Simulation summary

compound, space group, case, method, volume per atom [Å³/atom]
Mn2CuSi, "P4/mmm, no. 123", -, PET-OMat-S (machine-learned potential), 12
Sn3Ge2, Imm2, -, r²SCAN, 30
KNaMg2Bi2, "P4mm, no. 99", -, PBEsol, 31
Ba2MgCd3Ge4, "C222, no. 21", (001) plane strained biaxially by +0.5%, HSE06, 25
HfWRuC, "P-6m2, no. 187", -, r²SCAN, 14
TaNbRh4Al6, I4/mmm, -, optB86b-vdW, 14
InGa2P3, "P3m1, no. 156", (0001) plane strained biaxially by +0.8%, PET-MAD-S 1.6+D3(BJ) (machine-learned potential), 22
ordered InAs0.5Sb0.5, "Pmm2, no. 25", -, r²SCAN, 32